Simulation summary

When an M-phase (P21/c) Hf0.5Zr0.5O2 (001) film with 6 layers of metal ions and vacuum on both sides (Hf and Zr in alternate planes, at -3% biaxial strain, bare) is calculated with r²SCAN+rVV10 (remark: the same calculation in HSE06 missed its lab check; the k-mesh can miss a band edge), the ionisation energy (from the bulk band edge, face with the higher vacuum level) is 8.06 eV and the ionisation energy (from the bulk band edge, face with the lower vacuum level) is 7.95 eV.

When a free-standing (211) film of 5 cation layers cut from antipolar orthorhombic (Pbca) HfO2 (indexed on a 10.0 × 5.2 × 5.0 Å cell, at +3% biaxial strain, bare) is calculated with r²SCAN+rVV10 (remark: the same calculation in HSE06 missed its lab check; the k-mesh can miss a band edge), the ionisation energy (from the bulk band edge, face with the higher vacuum level) is 7.48 eV and the ionisation energy (from the bulk band edge, face with the lower vacuum level) is 6.77 eV.